isolated Sr atom on substrate-free 1T-PtS2 single layer with a cross-layer S vacancy pair on nearest-neighbour top and bottom sites was studied in RPBE on r2SCAN+rVV10 geometries (remark: the same calculation in r2SCAN+rVV10 missed its lab check; the empty opening is metastable), where its depth of the deepest binding site below the free-atom energy (positive if bound) equals 4.04 eV, its ΔE_TS for atom permeation, referenced to the gas-phase atom equals -1.49 eV, its ΔE at the most stable site, relative to an adatom on the defect-free sheet equals -2.13 eV and its energy of the penetration transition state referenced to the adatom on the pristine sheet equals 0.43 eV. Within rev-vdW-DF2, the decomposition of SiH4* to SiH3* + H* over silicon-terminated tetragonal MoSi2(112) with preadsorbed iodine (6.5 atoms/nm²) (periodic surface cell of 1.24 square nanometres) (remark: this method missed its lab check on clean surfaces' barriers; the surface itself rearranges; the layer rearranges into a lower form than its reference; the layer has a lower arrangement that the search missed) is found to have a reverse activation energy relative to the separately adsorbed products of 0.91 eV.